m-ZrO₂, Ga–N defect pair (Ga_Zr–N_O), charge +3, at a 3-fold site of O, C1 symmetry, local vibrational mode: the highest of 2, mainly a stretch of O-N
functional: DFT-r2SCAN
proportion of the vibrational mode's kinetic energy localised on the nitrogen of the defect: 0.56
normalized kinetic energy distribution (KED) weight in the mode for a neighboring O atom 1.30 Å away from the defect's N: 0.39
normalized kinetic energy distribution (KED) weight in the mode for a neighboring O atom 1.36 Å away from the defect's N: 0.05

zinc-blende GaAs (space group F-43m), Ga on As's site next to interstitial Li, charge 0, Cs but nearly C3v symmetry, local vibrational mode: the 4th highest of 4, mostly of atoms other than the defect's Li
functional: DFT-r2SCAN
remark: may lie within the host's longitudinal optical band
fractional contribution to the mode kinetic energy from a Ga atom in the neighbourhood of the defect: 0.40
fraction of the mode's kinetic energy on a Ga atom 2.49 Å from the defect's Li atom: 0.36
proportion of the vibrational mode's kinetic energy localised on the lithium of the defect: 0.05
normalized kinetic energy distribution (KED) weight in the mode for a neighboring As atom 2.54 Å away from the defect's Li: 0.04

zincblende InP, Si–H defect pair (Si_In–Hᵢ), charge 0, C3v symmetry, local vibrational mode: the 3rd highest of 7, 2-fold degenerate
functional: DFT-r2SCAN
proportion of the vibrational mode's kinetic energy localised on the silicon of the defect: 0.59
largest single-atom fractional contribution to the mode kinetic energy among the 3 P neighbors 2.31 Å away from the Si of the defect: 0.13
mode KE fraction on one P at 2.31 Å from defect Si (2nd highest of 3 values): 0.13
fraction of the mode's kinetic energy on a P atom 2.31 Å from the defect's Si atom (3rd largest fraction among 3 such atoms): 0.13

wurtzite ZnO (space group P6₃mc, no. 186), Si–Sn defect pair (Si_Zn–Sn_Zn), charge +2, Cs symmetry, local vibrational mode: the 3rd highest of 6
functional: DFT-r2SCAN
proportion of the vibrational mode's kinetic energy localised on the silicon of the defect: 0.43
normalized kinetic energy distribution (KED) weight in the mode for a neighboring O atom 1.67 Å away from the defect's Si: 0.23
fractional contribution to the mode's kinetic energy from the larger contributor of 2 oxygen atoms 1.66 Å from the defect's silicon: 0.18
KE(O)/KE(mode) for O at 1.66 Å from defect Si (lower ratio of 2 such atoms): 0.13
angle between the c axis and the displacement of the defect Si atom: 68 deg

wurtzite GaN, Mn–S defect pair (Mn_Ga–S_N), charge 0, Cs symmetry, local vibrational mode: the 2nd highest of 3, in a phonon gap
functional: DFT-r2SCAN
proportion of the vibrational mode's kinetic energy localised on the sulfur of the defect: 0.76
fraction of the mode's kinetic energy on a Ga atom 2.23 Å from the defect's S atom: 0.10
fraction of the mode's kinetic energy on a Ga atom 2.24 Å from the defect's S atom: 0.10
angle between the c axis and the displacement of the defect S atom: 30 deg

HfSiO₄ (space group I4₁/amd, no. 141), N–Si defect pair (N_O–Si_Hf), charge 0, Cs symmetry, local vibrational mode: the highest of 3, mainly a stretch of Si-N, in a phonon gap
functional: DFT-r2SCAN
remark: may depend on the cell's size and k-points
proportion of the vibrational mode's kinetic energy localised on the nitrogen of the defect: 0.46
fraction of the mode's kinetic energy on a Si atom 1.77 Å from the defect's N atom: 0.16
normalized kinetic energy distribution (KED) weight in the mode for a neighboring O atom 2.01 Å away from the defect's Si: 0.07
fractional contribution to the mode kinetic energy from a Si atom in the neighbourhood of the defect: 0.05
modal kinetic energy fraction (one Si at 2.62 Å from the defect Si): 0.04
normalized kinetic energy distribution (KED) weight in the mode for a neighboring O atom 1.89 Å away from the defect's Si: 0.03

zincblende AlAs, O–Si defect pair (O_As–Si_Al), charge 0, C3v symmetry, local vibrational mode: the 2nd highest of 8, mostly of atoms other than the defect's O and Si
functional: DFT-r2SCAN
remark: may lie within the host's longitudinal optical band
fraction of the mode's kinetic energy on an Al atom 1.90 Å from the defect's O (largest fraction among 3 such atoms): 0.26
proportion of the vibrational mode's kinetic energy carried by an Al neighbour 1.90 Å away from the O of the defect (2nd greatest share of 3 such neighbours): 0.26
kinetic energy distribution (KED) fraction for the 3rd most contributing of 3 Al atoms located 1.90 Å from the defect O: 0.26

HfO₂ (space group Pca2₁, no. 29), O–O defect pair (Oᵢ–Oᵢ), charge +2, at a 3-fold site of O, C1 symmetry, local vibrational mode: the 3rd highest of 3, mainly a stretch of O-O
functional: DFT-r2SCAN
normalised kinetic energy distribution (KED) weight in the mode for a neighbouring O atom 1.48 Å away from the defect's O: 0.48
share of the mode's kinetic energy (on the O with the 3rd shortest nearest-neighbour distance of the defect's 3): 0.47